1. BH₃ on mono-H-terminated Si(100)-(2×1), both dimer atoms carrying one H each, coverage 0.85 per nm², intact: HSE06-D3//r2SCAN+rVV10 (remark: not checked against measurements) binding energy relative to ½ B₂H₆ (negative = more stable than ½ B₂H₆) 0.16 eV
2. AlMe2Cl adsorbed on amorphous SiO2 with 4.1 OH per nm², coverage 0.69 per nm², intact: RPBE-D3//r2SCAN+rVV10 (remark: the same calculation in r2SCAN+rVV10 missed its lab check; one small patch, and a learned potential made the glass; the surface is metastable, as it has a lower form) adsorption energy relative to half a free dimethylaluminium chloride molecule, [AlMe2Cl]2 -0.69 eV
3. one NH3 molecule on free-standing monolayer h-BN with a ten-atom hole (two fused rings) whose 8 rim atoms each carry one H, the relaxed defect's two sides differ, and one is called the upper: rev-vdW-DF2 on r2SCAN+rVV10 geometries (remark: r2SCAN+rVV10 missed its lab check on the few such cases measured) adsorption energy (in its physisorption well on the upper side, negative if bound) -0.330 eV
4. AlMe3 adsorbed on GaN(10-10), with one F on each top Ga and one H on each top N, coverage 1.01 per nm², intact: rev-vdW-DF2//r2SCAN+rVV10 (remark: not checked against measurements; at best metastable, as a reacted form is lower in r2SCAN+rVV10) adsorption energy with respect to half a free trimethylaluminium dimer -0.45 eV